First-principles data

compound & space group & functional & result \\
\hline
HfTiAsP & P-6m2 & r2SCAN meta-GGA & mean Bader charge on hafnium atoms 1.73 e; mean Bader charge on titanium atoms 1.48 e; mean Bader charge on arsenic atoms -1.40 e; mean Bader charge on phosphorus atoms -1.81 e \\
La6Cu5Au & Immm & r2SCAN meta-GGA & mean Bader charge on lanthanum atoms 1.26 e; mean Bader charge on copper atoms -1.19 e; mean Bader charge on gold atoms -1.63 e \\
Tm-Co-In compound TmCoIn5 & P4/mmm & r2SCAN meta-GGA & mean Bader charge on thulium atoms 1.39 e; mean Bader charge on cobalt atoms -0.49 e; mean Bader charge on indium atoms -0.18 e \\
RbYSi2O6 & C2/c & r2SCAN meta-GGA & mean Bader charge on rubidium atoms 0.85 e; mean Bader charge on yttrium atoms 2.30 e; mean Bader charge on silicon atoms 3.32 e; mean Bader charge on oxygen atoms -1.63 e \\